Simulation summary

At the r²SCAN+rVV10 level, the band of the symmetric W-F stretch of F bonded to Mo and W (one mode per cell) at the reacting site before the step WF4* → WF3* + F* (earlier: WF6 dissociates at its bond to F, then the fragment gives F to the face) on pristine Mo(110) (cell area 1.1 nm²) shows a mean bond distance of the stretching bonds of 1.961 Å and an axial component of the bond's Cartesian interatomic force constant of 14.3 eV/Å².